| Formula | Space group | Case | Method | Remark | Result | experimental value |
|---|---|---|---|---|---|---|
| PdSe2 | Pa-3 | - | optB86b-vdW | doubtful: it includes the strain energy of another functional's geometry | formation energy from the elements -0.26 eV per atom | - |
| ZnMgO<sub>2</sub> | #31 | (100) surface plane, thickness t = 6.5 Å | HSE06@PBE | - | calculated energy band gap 3.98 eV | Mg0.5Zn0.5O (alloy): band gap 4.5 eV (film, metastable solid solution) |
| Hg<sub>2</sub>SSe | #156 | (11-20) surface plane, thickness t = 8.5 Å | PBE | - | VBM depth below vacuum 5.52 eV | - |
| TiZn<sub>2</sub>O<sub>4</sub> | #95 | antimony-for-titanium substitution, sublattice concentration 1/4 | HSE03 | - | calculated maximum gap around the Fermi energy 3.018 eV; calculated electronic gap between occupied and empty levels 0.425 eV; total spin moment m<sub>s</sub> of the cell 1 μB; maximum site-projected spin moment 0.594 μB | undoped TiZn2O4 (cubic inverse spinel, Fd-3m): optical gap 3.44 eV (direct Tauc plot, phase assigned within multiphase powder, diffuse reflectance Tauc plot) |
| FeI<sub>2</sub> | #164 | indium-for-iron substitution, sublattice concentration 1/8 | PET-OMat-S (machine-learned potential) | doubtful: it includes the strain energy of another functional's geometry | substitution energy -1.16 eV | - |
| LiNiP2O7 | C2 | - | r2SCAN | - | electronic DOS in a window of about ±0.4 eV centered on the Fermi energy 0.237 states/eV per atom; spin polarisation near the Fermi level 19.53 %; maximum site-projected spin moment 0.979 μB | - |
| SnHfO<sub>4</sub> | #65 | (010) surface plane, thickness t = 13.7 Å | PBEsol | - | surface formation energy 1.24 J/m² | - |
| HfTiO4 | P21212 | Zr substituting for Hf, 1 in 4 | PBE0 | - | calculated maximum gap around the Fermi energy 5.004 eV; calculated electronic gap between occupied and empty levels 5.004 eV | HfTiO4 (orthorhombic, Pbcn): optical gap 3.42 eV (film, annealed, indirect allowed transition, XPS Hf:Ti 0.38:0.62, optical absorption) |